According to r²SCAN+SOC, YMnIr2Al (space group I-4m2, No. 119) (remark: not the ground state) has a theoretical band gap of 0.00 eV.

According to PET-OMAD-S (machine-learned potential), InAl2As3 (space group Pmn21, No. 31) has a bulk modulus of 62 GPa.